Calculated properties

CdAl4As4Se (space group R3m), (11-20) surface by r²SCAN => IP 5.66 eV
stannite CZGS (space group I-42m, No. 121) by Boltzmann equation in r2SCAN => relative coherence contribution to the lattice thermal conductivity at 300 K (BTE, r2SCAN) 2.00 %, r2SCAN Boltzmann-transport lattice thermal conductivity anisotropy (highest/lowest direction) at 300 K 1.15, lowest directional κ<sub>L</sub> at 300 K (r2SCAN, phonon BTE) 8.49 W/m·K, average phonon linewidth-to-frequency ratio at 300 K from the Boltzmann transport equation with r2SCAN 2.40 %, isotropic average of the lattice thermal conductivity at 300 K at the r2SCAN level 9.3 W/m·K
Sr<sub>3</sub>Nb<sub>2</sub>O<sub>8</sub> (space group R-3m, No. 166), (10-11) face by r²SCAN => IP 5.20 eV
Co<sub>5</sub>Si<sub>2</sub>B (space group I4/mcm, No. 140) by r2SCAN, for the best-conducting or the mean polarisation (remark: above a zero of ε1 at 0.76 eV that is too damped to count) => lowest plasmon energy ħω_p (highest-conductivity or averaged polarization) 21.52 eV
Sr<sub>2</sub>Cu<sub>6</sub>P<sub>5</sub> (space group I4/mmm, No. 139) by r2SCAN with the coupling to phonons => γ (r2SCAN, with SOC correction if any) 7.90 mJ/(mol K²)
ordered AlAs<sub>0.5</sub>P<sub>0.5</sub> (space group P-4m2, No. 115), (113) face by r²SCAN => surface energy per unit area 1.18 J/m^2
In<sub>2</sub>SiTe<sub>6</sub> (space group C2/c, No. 15) by r2SCAN+rVV10 => maximum acousto-optic figure of merit M<sub>2</sub> for longitudinal waves 1301.9 10⁻¹⁵ s³/kg, highest value of the Brillouin figure n⁷p²/(ρv) 10197 10⁻⁹ m² s/kg, pressure coefficient of the mean refractive index 207.60 10⁻³ per GPa, maximum stress-optic coefficient 123.95 per TPa
chalcopyrite silver gallium diselenide by AMSET without the carriers' screening of phonons (r2SCAN's bands fitted to HSE06's, with spin-orbit coupling) => thermoelectric power from AMSET for 10¹⁹ electrons/cm³ at 900 K -189 μV/K, polar optical phonon scattering rate of electrons in the pure crystal at 900 K 83.4 per ps
CuZn<sub>2</sub>AlTe<sub>4</sub> (space group I-42m, No. 121), temperature: 300, mass of: Cu, mass: 107.9 by Boltzmann equation in r2SCAN+rVV10, with Cu's mass set to 107.9 => relative coherence contribution to the lattice thermal conductivity at 300 K (BTE, r2SCAN, one element's mass changed) 1.32 %, relative weight of four-phonon processes in the scattering of heat-conducting phonons at 300 K after changing the mass of one atomic species (r2SCAN Boltzmann transport) 15.0 %, mean free path above which phonons carry half of the heat at 300 K (Boltzmann transport equation, r²SCAN, altered mass for one element) 213.4 nm, lattice thermal conductivity along the a axis at 300 K from the Boltzmann transport equation in r2SCAN with the atomic mass of one element changed 9.00 W/m·K, b-direction κ<sub>ph</sub> at 300 K from the Peierls–Boltzmann equation at the r²SCAN level, with one element assigned a different atomic mass 9.00 W/m·K, phonon thermal conductivity in the c direction at 300 K from the BTE with r2SCAN force constants and one element assigned a different mass 9.14 W/m·K
Sc4GeS2 (space group Pnma) by r²SCAN => width of the spectral range with hyperbolic behavior 0.00 eV, C* 6, L* 68, CIE a* -2, b* -5, minimum plasma energy over polarizations 1.11 eV
PtAlO4 (space group I41md) by r²SCAN => modulus of rigidity 115 GPa, modulus of elasticity in tension 299 GPa
Y<sub>2</sub>MgSe<sub>4</sub> (space group Pnma, No. 62), temperature: 300 by Boltzmann equation in PET-MAD, on a structure that the potential relaxed and DFT didn't => mean lattice thermal conductivity κ<sub>L</sub> at 300 K (BTE, machine learning potential) 2.69 W/m·K, maximum directional lattice thermal conductivity κ<sub>lat</sub> at T = 300 K (BTE with MLIP force constants) 3.01 W/m·K, LTC in the most thermally resistive direction at 300 K from the phonon Boltzmann equation with MLIP force constants 2.07 W/m·K, anisotropy factor κ<sub>lat</sub>(max)/κ<sub>lat</sub>(min) at T = 300 K from the BTE with MLIP force constants 1.45, orientation-averaged phonon thermal conductivity at 300 K excluding phonon-isotope scattering (BTE with MLIP force constants) 2.72 W/m·K, mean relative phonon linewidth at 300 K (BTE, machine-learning potential) 1.52 %
baddeleyite-type scandium oxide fluoride by an optimally tuned hybrid (PBE-based) => calculated difference between the minimum direct gap and the fundamental gap with the optimally tuned hybrid functional 0.14 eV, SR exact-exchange weight from optimal tuning 26.9 %, Wannier function spread (tuning orbital) 1.09 Å²
MnPd<sub>7</sub> (space group Fm-3m, No. 225) by r²SCAN => formation energy -0.20 eV per atom
chalcostibite copper antimony disulphide by r2SCAN+rVV10 with independent particles and HSE06's gap, where absorption reaches 1 per μm (remark: by direct transitions alone, 0.11 eV above the indirect gap) => optical absorption edge taken at α = 1 μm⁻¹ 1.73 eV
lanthanum(III) molybdate (space group C2/c, No. 15) by r²SCAN => r2SCAN Boltzmann-transport lattice thermal conductivity κ<sub>l</sub> along the best-conducting direction at 300 K 1.68 W/m·K
PbSc<sub>2</sub>Te<sub>4</sub> (space group P2/m, No. 10) by HSE06 => HSE06 lattice thermal conductivity along the most conductive direction at 300 K 1.62 W/m·K
Zr<sub>2</sub>RhAl<sub>3</sub> (space group R-3m, No. 166), (20-25) face by r²SCAN => surface energy per unit area 2.04 J/m^2
Dy<sub>2</sub>Se<sub>2</sub>S (space group Pnma, No. 62), (013) face by r2SCAN+rVV10 => surface energy per unit area 0.79 J/m^2
orthorhombic stannous tungstate by HSE06 => calculated smallest direct gap 2.41 eV, D<sub>calc</sub> 7.31 g cm⁻³, energy above the lowest-energy combination of other phases 11 meV atom⁻¹ [observed: SnWO4 (β (cubic), P213): band gap 2.7 eV (direct, approximate)]
Fe<sub>3</sub>Pt<sub>4</sub>Cu (space group P4/mmm, No. 123) by PBEsol => ρ<sub>ph</sub>(300 K) along the most conductive axis 4.52 micro-ohm cm, average transport spin polarization P (phonon scattering only) 89 %, unsigned mean current spin polarisation with phonon scattering alone 89 %, phonon-limited current spin polarization P, maximized over direction 91 %
Gd<sub>2</sub>SnI<sub>2</sub> (space group R-3m, No. 166) by r2SCAN+rVV10 => mean atomic volume 35.8 Å^3/atom
Ti<sub>3</sub>Ge<sub>7</sub>O<sub>20</sub> (space group Cmmm, No. 65) by HSE06 => calculated bandgap 3.42 eV
MgBeSn2As4 (space group I-4), (211) surface by r2SCAN+rVV10 => surface energy per unit area 0.88 J/m^2